zinc-blende ZnS (F-43m, No. 216), pair made of a missing zinc atom and a substitutional aluminum impurity at the zinc site, charge -1, Cs symmetry, local vibrational mode: the 3rd highest of 5 found about its light atoms by r2SCAN meta-GGA (remark: the defect has a further local mode, which wasn't calculated) → harmonic isotope shift for ³²S → ³⁴S at an S atom 2.30 Å from the defect's Al -2.8 cm-1
monoclinic Al<sub>7</sub>ScN<sub>8</sub> (Cm, No. 8), palladium interstitial, alloy with ordered site occupancies by DD-RSH-CAM (remark: a lower state may be missing; a charge may not be stable; a further charge may be stable; this method missed its lab check) → minimum stable charge state -2 e
gallium nitride (GaN), pair made of a substitutional tin impurity at the gallium site and a substitutional manganese impurity at the gallium site, charge 0, spin 5/2, about C1 symmetry, nucleus: Mn with 4 N at 2.05 to 2.09 Å, part of the defect and with the most spin by PBEsol on HSE06 geometries (remark: transition-metal guests' couplings missed their lab check; the orbital term is left out, and may be large) → ⁵⁵Mn isotropic hyperfine coupling constant -83.7 MHz, axial hyperfine constant b(⁵⁵Mn) (A∥ = A<sub>iso</sub> + 2b) -0.45 MHz
amorphous phase of In-Ga-Zn-O with 1:4:1 cation stoichiometry, Ga atom (bonded to 5 O; 3.84 Å from the defect) at an O vacancy holding one H (charge +1; as H on metal; the missing O was bonded to 1 In, 2 Ga and 1 Zn; nearest metals Ga at 1.8 Å, In at 2.3 Å, Ga at 2.8 Å, Zn at 2.9 Å and Zn at 3.2 Å) by LAK on r2SCAN geometries (remark: such values missed their lab check; a learned potential made the glass) → gallium-71 quadrupolar coupling C_Q -21.4 MHz